Computed values

homogeneous gas reaction SnCl2 + GeH3 → SnCl + GeH3Cl (abstraction route)
functional: ωB97X-D3(BJ)
Hirshfeld charge q(Sn) in the first product: 0.26 e
d(Ge–Cl) of the new bond in the second product: 2.15 Å
Mayer bond index for the Ge-Cl bond formed in the second product: 1.01
Ge Hirshfeld charge (product 2): 0.33 e